Simulation summary

With transition-state theory on optB88-vdW//r²SCAN+rVV10, we obtain for the reaction [C8H17O3P]H* + Ru(EtCp)2 → [C8H17O3P]Ru(EtCp)* + EtCpH (Ru(EtCp)2 = bis(ethylcyclopentadienyl)ruthenium) at a full inhibitor layer of octylphosphonic acid (bound by OctPO3H2 → PC8H18O3* + ½ H2; 5.0 per nm²) on pristine TiN(100) (surface cell area 1.78 nm², p = 10 Pa) (remark: not checked against measurements; from a constrained structure, not a true saddle; its electronic state is in doubt; with estimated vibrations) a lg(k/s⁻¹) for the reaction starting from the adsorbed state, 250 °C of -64.6.
Calculations on the reaction [C4H9Si]H* + Hf(NMe2)4 → [C4H9Si]Hf(NMe2)3* + HNMe2 (Hf(NMe2)4 = tetrakis(dimethylamido)hafnium) at a full inhibitor layer of butylsilane (bound by SiH3(nBu) → SiC4H10* + H2; 6.3 per nm²) on bare Ru(0001) (1.57 nm² cell, gas at 10 Pa) with transition-state theory on rev-vdW-DF2//r²SCAN+rVV10 (remark: not checked against measurements; from a constrained structure, not a true saddle; the reference layer relaxed to a lower form; with estimated vibrations) yield a lg(k/s⁻¹) for the reaction starting from the adsorbed state, 250 °C of -101.5.